DFT results

Within DFT-PBE, the (110) surface of Ni2AuSn (space group Fm-3m) (4.4 Å film) is found to have a mean nearest-neighbour distance of 2.621 Å, a slab thickness between the outermost nuclei of 2.667 Å and a shortest interatomic distance of 2.620 Å.

Within DFT-PBE, the (010) surface of HfZr2CN2 (space group Imm2) (6.9 Å film) is found to have a work function of 2.60 eV.